With r2SCAN+rVV10, we obtain for ZrSe2Cl12 [Fdd2] a modulus of rigidity (G) of 8.0 GPa, an E-modulus of 20.1 GPa, a lateral contraction ratio ν of 0.25, a density of 2.83 g cm⁻³, an inverse volume compressibility of 13.4 GPa and a universal anisotropy index A^U of 0.54. Calculations on RbLiPdF6 [P312] with r2SCAN shifted to the HSE06 gap yield an optical absorption edge at 1 μm⁻¹ (direct transitions only) of 4.64 eV, a calculated absorption edge offset above E$_g$ of 0.04 eV, an optical absorption edge at 10 μm⁻¹ (direct transitions only) of 4.75 eV, a coefficient of direct absorption for 589 nm light of 0.00 per μm and a limiting efficiency of a 0.5-micrometre-thick solar cell based on the direct absorption spectrum of 0.0 %. Calculations on GaCuBaP$_2$ [No. 12] with r2SCAN yield an average atomic basin volume of barium from Bader analysis of 28.3 Å^3, an average atomic basin volume of copper from Bader analysis of 13.4 Å^3, an average atomic basin volume of gallium from Bader analysis of 14.7 Å^3 and an average atomic basin volume of phosphorus from Bader analysis of 27.4 Å^3. Calculations on CuKBr$_2$F [No. 11] with r2SCAN+rVV10 yield a calculated direct band gap of 0.59 eV.